scalar-relativistic Hartree-Fock predicts that the Li–Cs pair (neutral atoms, isolated) (lowest electronic state found, head-on collision, by centre-of-mass energy) (remark: not checked against measurements) has a distance of closest approach (at 1 eV) of 2.643 Å, a distance of closest approach (at 3 eV) of 2.006 Å, a distance of closest approach (at 10 eV) of 1.533 Å, a distance of closest approach (at 30 eV) of 1.169 Å, a distance of closest approach (at 100 eV) of 0.809 Å and a distance of closest approach (at 300 eV) of 0.561 Å.
scalar-relativistic CCSD(T) predicts that the F–Ne pair (neutral atoms, isolated) (lowest electronic state found, head-on collision, by centre-of-mass energy) (remark: not checked against measurements) has a distance of closest approach (at 1 eV) of 1.686 Å, a distance of closest approach (at 3 eV) of 1.452 Å, a distance of closest approach (at 10 eV) of 1.195 Å, a distance of closest approach (at 30 eV) of 0.901 Å, a distance of closest approach (at 100 eV) of 0.645 Å and a distance of closest approach (at 300 eV) of 0.4661 Å.
scalar-relativistic r2SCAN predicts that the Y–Ru pair (neutral atoms, isolated) (lowest electronic state found, head-on collision, by centre-of-mass energy) (remark: not checked against measurements) has a distance of closest approach (at 1000 eV) of 0.665 Å and a distance of closest approach (at 3000 eV) of 0.4725 Å.
scalar-relativistic LDA predicts that the I–Re pair (neutral atoms, isolated) (lowest electronic state found, head-on collision, by centre-of-mass energy) (remark: not checked against measurements) has a distance of closest approach (at 300 eV) of 1.008 Å, a distance of closest approach (at 1000 eV) of 0.754 Å and a distance of closest approach (at 3000 eV) of 0.556 Å.
scalar-relativistic r2SCAN predicts that an isolated pair of neutral H and Rh atoms (lowest electronic state found, head-on collision, by centre-of-mass energy) (remark: not checked against measurements) has a distance of closest approach (at 1 eV) of 1.074 Å, a distance of closest approach (at 3 eV) of 1.009 Å, a distance of closest approach (at 10 eV) of 0.874 Å, a distance of closest approach (at 30 eV) of 0.704 Å, a distance of closest approach (at 100 eV) of 0.509 Å and a distance of closest approach (at 300 eV) of 0.3435 Å.
scalar-relativistic MP2 gives the Ag–Ta pair (neutral atoms, isolated) (lowest electronic state found, head-on collision, by centre-of-mass energy) (remark: not checked against measurements) a distance of closest approach (at 300 eV) of 0.955 Å, a distance of closest approach (at 1000 eV) of 0.725 Å and a distance of closest approach (at 3000 eV) of 0.534 Å.
scalar-relativistic PBE0 gives the Zr–Pt pair (neutral atoms, isolated) (lowest electronic state found, head-on collision, by centre-of-mass energy) (remark: not checked against measurements; lacks spin-orbit coupling, which matters here) a distance of closest approach (at 1 eV) of 1.740 Å, a distance of closest approach (at 3 eV) of 1.691 Å, a distance of closest approach (at 10 eV) of 1.576 Å, a distance of closest approach (at 30 eV) of 1.408 Å and a distance of closest approach (at 100 eV) of 1.175 Å.
scalar-relativistic MP2 predicts that the Ga–Sr pair (neutral atoms, isolated) (lowest electronic state found, head-on collision, by centre-of-mass energy) (remark: not checked against measurements) has a distance of closest approach (at 1000 eV) of 0.610 Å and a distance of closest approach (at 3000 eV) of 0.4258 Å.
scalar-relativistic ωB97M-V gives the Mn–Xe pair (neutral atoms, isolated) (lowest electronic state found, head-on collision, by centre-of-mass energy) (remark: not checked against measurements) a distance of closest approach (at 1000 eV) of 0.621 Å and a distance of closest approach (at 3000 eV) of 0.444 Å.
scalar-relativistic MP2 gives the Be–Ne pair (neutral atoms, isolated) (lowest electronic state found, head-on collision, by centre-of-mass energy) (remark: not checked against measurements) a distance of closest approach (at 1000 eV) of 0.1995 Å and a distance of closest approach (at 3000 eV) of 0.1052 Å.
scalar-relativistic r2SCAN gives the Ge–In pair (neutral atoms, isolated) (lowest electronic state found, head-on collision, by centre-of-mass energy) (remark: not checked against measurements) a distance of closest approach (at 1000 eV) of 0.641 Å.
scalar-relativistic LDA gives the Xe–Hf pair (neutral atoms, isolated) (lowest electronic state found, head-on collision, by centre-of-mass energy) (remark: not checked against measurements) a distance of closest approach (at 300 eV) of 1.002 Å, a distance of closest approach (at 1000 eV) of 0.745 Å and a distance of closest approach (at 3000 eV) of 0.550 Å.
scalar-relativistic ωB97M-V predicts that an isolated pair of neutral Tc and Tl atoms (lowest electronic state found, head-on collision, by centre-of-mass energy) (remark: not checked against measurements; lacks spin-orbit coupling, which matters here) has a distance of closest approach (at 1 eV) of 2.151 Å, a distance of closest approach (at 3 eV) of 2.019 Å, a distance of closest approach (at 10 eV) of 1.804 Å, a distance of closest approach (at 30 eV) of 1.547 Å and a distance of closest approach (at 100 eV) of 1.246 Å.
scalar-relativistic PBE0 gives the Sb–I pair (neutral atoms, isolated) (lowest electronic state found, head-on collision, by centre-of-mass energy) (remark: not checked against measurements) a distance of closest approach (at 1 eV) of 2.126 Å, a distance of closest approach (at 3 eV) of 2.034 Å, a distance of closest approach (at 10 eV) of 1.844 Å, a distance of closest approach (at 30 eV) of 1.595 Å, a distance of closest approach (at 100 eV) of 1.281 Å and a distance of closest approach (at 300 eV) of 1.012 Å.
scalar-relativistic ωB97M-V gives an isolated pair of neutral Mn and Hf atoms (lowest electronic state found, head-on collision, by centre-of-mass energy) (remark: not checked against measurements) a distance of closest approach (at 300 eV) of 0.833 Å, a distance of closest approach (at 1000 eV) of 0.628 Å and a distance of closest approach (at 3000 eV) of 0.4542 Å.
scalar-relativistic MP2 gives the P–S pair (neutral atoms, isolated) (lowest electronic state found, head-on collision, by centre-of-mass energy) (remark: not checked against measurements) a distance of closest approach (at 1000 eV) of 0.4233 Å and a distance of closest approach (at 3000 eV) of 0.2573 Å.
scalar-relativistic Hartree-Fock gives the Si–Sc pair (neutral atoms, isolated) (lowest electronic state found, head-on collision, by centre-of-mass energy) (remark: not checked against measurements) a distance of closest approach (at 1 eV) of 2.046 Å, a distance of closest approach (at 3 eV) of 1.873 Å, a distance of closest approach (at 10 eV) of 1.523 Å, a distance of closest approach (at 30 eV) of 1.229 Å, a distance of closest approach (at 100 eV) of 0.947 Å and a distance of closest approach (at 300 eV) of 0.672 Å.
scalar-relativistic r2SCAN gives the H + H system (two neutral atoms in free space) (lowest electronic state found, head-on collision, by centre-of-mass energy) (remark: not checked against measurements) a distance of closest approach (at 1 eV) of 0.3918 Å, a distance of closest approach (at 3 eV) of 0.3585 Å, a distance of closest approach (at 10 eV) of 0.2852 Å, a distance of closest approach (at 30 eV) of 0.192 Å and a distance of closest approach (at 100 eV) of 0.0964 Å.
scalar-relativistic MP2 predicts that the Cl–Se pair (neutral atoms, isolated) (lowest electronic state found, head-on collision, by centre-of-mass energy) (remark: not checked against measurements) has a distance of closest approach (at 1 eV) of 1.678 Å, a distance of closest approach (at 3 eV) of 1.610 Å, a distance of closest approach (at 10 eV) of 1.464 Å, a distance of closest approach (at 30 eV) of 1.271 Å, a distance of closest approach (at 100 eV) of 1.010 Å and a distance of closest approach (at 300 eV) of 0.748 Å.
scalar-relativistic MP2 predicts that the Ba–Tl pair (neutral atoms, isolated) (lowest electronic state found, head-on collision, by centre-of-mass energy) (remark: not checked against measurements; lacks spin-orbit coupling, which matters here) has a distance of closest approach (at 1 eV) of 2.544 Å, a distance of closest approach (at 3 eV) of 2.315 Å, a distance of closest approach (at 10 eV) of 1.985 Å, a distance of closest approach (at 30 eV) of 1.662 Å and a distance of closest approach (at 100 eV) of 1.326 Å.
scalar-relativistic CCSD(T) gives the C–P pair (neutral atoms, isolated) (lowest electronic state found, head-on collision, by centre-of-mass energy) (remark: not checked against measurements) a distance of closest approach (at 1 eV) of 1.210 Å, a distance of closest approach (at 3 eV) of 1.172 Å, a distance of closest approach (at 10 eV) of 1.080 Å, a distance of closest approach (at 30 eV) of 0.933 Å, a distance of closest approach (at 100 eV) of 0.692 Å and a distance of closest approach (at 300 eV) of 0.4741 Å.
scalar-relativistic ωB97M-V predicts that the Cr–Br pair (neutral atoms, isolated) (lowest electronic state found, head-on collision, by centre-of-mass energy) (remark: not checked against measurements) has a distance of closest approach (at 1 eV) of 1.763 Å, a distance of closest approach (at 3 eV) of 1.688 Å, a distance of closest approach (at 10 eV) of 1.527 Å, a distance of closest approach (at 30 eV) of 1.304 Å, a distance of closest approach (at 100 eV) of 1.033 Å and a distance of closest approach (at 300 eV) of 0.797 Å.
scalar-relativistic ωB97M-V predicts that the S–Sr pair (neutral atoms, isolated) (lowest electronic state found, head-on collision, by centre-of-mass energy) (remark: not checked against measurements) has a distance of closest approach (at 1000 eV) of 0.530 Å and a distance of closest approach (at 3000 eV) of 0.3538 Å.
scalar-relativistic CCSD(T) gives the Ne–Sr pair (neutral atoms, isolated) (lowest electronic state found, head-on collision, by centre-of-mass energy) (remark: not checked against measurements) a distance of closest approach (at 1000 eV) of 0.4613 Å and a distance of closest approach (at 3000 eV) of 0.301 Å.
scalar-relativistic CCSD(T) predicts that the Rb + Rb system (two neutral atoms in free space) (lowest electronic state found, head-on collision, by centre-of-mass energy) (remark: not checked against measurements) has a distance of closest approach (at 1 eV) of 2.660 Å, a distance of closest approach (at 3 eV) of 2.317 Å, a distance of closest approach (at 10 eV) of 1.932 Å, a distance of closest approach (at 30 eV) of 1.579 Å, a distance of closest approach (at 100 eV) of 1.203 Å and a distance of closest approach (at 300 eV) of 0.895 Å.
scalar-relativistic CCSD(T) predicts that the Nb–Ag pair (neutral atoms, isolated) (lowest electronic state found, head-on collision, by centre-of-mass energy) (remark: not checked against measurements) has a distance of closest approach (at 1000 eV) of 0.690 Å and a distance of closest approach (at 3000 eV) of 0.4879 Å.
scalar-relativistic r2SCAN gives the Sn–La pair (neutral atoms, isolated) (lowest electronic state found, head-on collision, by centre-of-mass energy) (remark: not checked against measurements; r2SCAN's free La atom has a configuration that isn't the lowest in CCSD(T)) a distance of closest approach (at 1 eV) of 2.178 Å, a distance of closest approach (at 3 eV) of 2.078 Å, a distance of closest approach (at 10 eV) of 1.872 Å, a distance of closest approach (at 30 eV) of 1.612 Å and a distance of closest approach (at 100 eV) of 1.285 Å.
scalar-relativistic Hartree-Fock predicts that the Li–Au pair (neutral atoms, isolated) (lowest electronic state found, head-on collision, by centre-of-mass energy) (remark: not checked against measurements) has a distance of closest approach (at 1 eV) of 1.659 Å, a distance of closest approach (at 3 eV) of 1.531 Å, a distance of closest approach (at 10 eV) of 1.283 Å, a distance of closest approach (at 30 eV) of 1.031 Å, a distance of closest approach (at 100 eV) of 0.762 Å and a distance of closest approach (at 300 eV) of 0.546 Å.
scalar-relativistic CCSD(T) gives the Na–Cl pair (neutral atoms, isolated) (lowest electronic state found, head-on collision, by centre-of-mass energy) (remark: not checked against measurements) a distance of closest approach (at 1000 eV) of 0.383 Å and a distance of closest approach (at 3000 eV) of 0.2337 Å.
scalar-relativistic Hartree-Fock predicts that an isolated pair of neutral Br and Sb atoms (lowest electronic state found, head-on collision, by centre-of-mass energy) (remark: not checked against measurements) has a distance of closest approach (at 1 eV) of 2.048 Å, a distance of closest approach (at 3 eV) of 1.939 Å, a distance of closest approach (at 10 eV) of 1.740 Å, a distance of closest approach (at 30 eV) of 1.496 Å, a distance of closest approach (at 100 eV) of 1.189 Å and a distance of closest approach (at 300 eV) of 0.926 Å.
scalar-relativistic PBE0 predicts that the He–Sr pair (neutral atoms, isolated) (lowest electronic state found, head-on collision, by centre-of-mass energy) (remark: not checked against measurements) has a distance of closest approach (at 1000 eV) of 0.249 Å and a distance of closest approach (at 3000 eV) of 0.1413 Å.
scalar-relativistic Hartree-Fock gives the Ba + Ba system (two neutral atoms in free space) (lowest electronic state found, head-on collision, by centre-of-mass energy) (remark: not checked against measurements) a distance of closest approach (at 1 eV) of 3.130 Å, a distance of closest approach (at 3 eV) of 2.636 Å, a distance of closest approach (at 10 eV) of 2.179 Å, a distance of closest approach (at 30 eV) of 1.802 Å, a distance of closest approach (at 100 eV) of 1.407 Å and a distance of closest approach (at 300 eV) of 1.058 Å.